DFT results

DFT (r2SCAN) gives NaAgGa₆ in P4/mmm, no. 123 an average volume per atom of 19.9 Å³/atom.

hybrid DFT (HSE06) predicts that Mg₁₄HgCdO₁₆ in P4/mmm, no. 123 has an average volume per atom of 10.0 Å³/atom.

hybrid DFT (HSE06) predicts that Bi₃InTa₄O₁₆ in P1, no. 1 has a calculated band gap of 4.17 eV.

hybrid DFT (HSE06) gives Ho₅CuS₄ in C2/m, no. 12 (remark: without scattering by electrons; metallic, and in good metals electrons carry most of the heat; the lattice part leaves out scattering by electrons, so may be too high) a κ_lat (a axis, 300 K, HSE06 BTE) of 11.62 W/m-K, a lattice thermal conductivity κb at 300 K from HSE06 BTE calculations of 13.47 W/m-K, a component of the lattice thermal conductivity tensor along c at 300 K (DFT-HSE06, BTE) of 11.55 W/m-K, a Tr(κL)/3 of the isotope-pure crystal at 300 K from the phonon Boltzmann equation with HSE06 of 12.09 W/m-K and a κph at 300 K along the most thermally conductive direction, from the BTE at the HSE06 level of 13.47 W/m-K.

DFT (r2SCAN) predicts that ZrGeO4 in I41/amd has a total magnetic moment per atom of 0.00 μB per atom.

DFT (r2SCAN) gives Sr₄GaSi₃ in Pmm2, no. 25 an average volume per atom of 28.6 Å³/atom.

r2SCAN+rVV10 predicts that Tb₃OsCl₃ in P2₁/m, no. 11 has an enthalpy of formation of -1.70 eV per atom.

DFT (r2SCAN) predicts that Ti₈C₅ in R3̄m, no. 166 has an electrical resistivity of a square nanowire 8 nm wide at 300 K (r2SCAN, with any SOC correction) of 78.7 μΩ·cm, a Drude momentum relaxation time of electrons at 300 K in r2SCAN, with any spin-orbit coupling correction included of 30.5 fs, a ρph(77 K) from Ziman's formula (r2SCAN, with any SOC correction) of 2.32 μΩ·cm, a plasma frequency (r2SCAN, with any SOC correction) of 1.92 eV, a phonon-limited TCR at 300 K (r2SCAN, including any SOC correction) of 0.477 % per K and an electrical resistivity anisotropy ratio (max/min) of 1.23.